Calculated properties

(11-20)-oriented CoPdO2 delafossite surface, film thickness 7.0 Å | DFT (LDA) | surface energy: 2.04 J/m²
(11-20)-oriented CdMgSTe surface (space group No. 156), film thickness 8.6 Å | PBE+D3(BJ) (remark: doubtful: it includes the strain energy of another functional's geometry) | surface energy: 0.40 J/m²
(110)-oriented zinc-blende GaP surface, film thickness 17.5 Å | rSCAN (remark: doubtful: it includes the strain energy of another functional's geometry) | surface energy: 0.91 J/m²; vs expt.: surface energy 1.9 J/m² (zinc-blende, (110) face)
(100)-oriented MoWSi4 surface (space group No. 12), film thickness 11.8 Å | MACE-MPA-0 (machine-learned potential) | surface energy: 2.24 J/m²
(11-20)-oriented NiPd surface (space group No. 166), film thickness 8.1 Å | DFT (PBE) | surface energy: 1.70 J/m²
(110)-oriented zinc-blende MgO surface, film thickness 21.2 Å | MS2 (remark: doubtful: it includes the strain energy of another functional's geometry) | surface energy: 1.49 J/m²; vs expt.: MgO (Fm-3m): mean surface energy 1 J/m² (298 K)
(100)-oriented IrLaGe3 surface (space group No. 107), film thickness 11.2 Å | PET-OMat-S (machine-learned potential) | surface energy: 0.92 J/m²
(010)-oriented thortveitite-type V2Mn2O7 surface, film thickness 12.8 Å | DFT (LDA) | surface energy: 0.94 J/m²
(11-20)-oriented Mn2STe surface (space group No. 160), film thickness 6.3 Å | DFT (PBEsol) (remark: doubtful: it includes the strain energy of another functional's geometry) | surface energy: 0.45 J/m²
(11-20)-oriented NbTaC2 surface (space group No. 187), film thickness 9.1 Å | DFT (PBE) (remark: doubtful: it includes the strain energy of another functional's geometry) | surface energy: 2.51 J/m²
(001)-oriented MnP-type NiGe surface, film thickness 8.6 Å | DFT (r2SCAN) | surface energy: 1.58 J/m²
(11-20)-oriented InBP2 surface (space group No. 156), film thickness 7.2 Å | DFT (LDA) (remark: doubtful: it includes the strain energy of another functional's geometry) | surface energy: 0.27 J/m²
(110)-oriented Mo2W3 surface (space group No. 12), film thickness 8.4 Å | DFT (PBEsol) | surface energy: 3.58 J/m²
(0001)-oriented SnCu3 surface (space group No. 194), film thickness 4.3 Å | vdW-DF-cx (remark: doubtful: it includes the strain energy of another functional's geometry) | surface energy: 1.43 J/m²
(0001)-oriented corundum-type Ga2O3 surface, film thickness 6.7 Å | r2SCAN+D3(BJ) (remark: doubtful: it includes the strain energy of another functional's geometry) | surface energy: 1.64 J/m²
GaBSb2 (space group R3m), (11-20) surface, 6.0 Å film | PET-OMat-S (machine-learned potential) | surface energy: 0.37 J/m²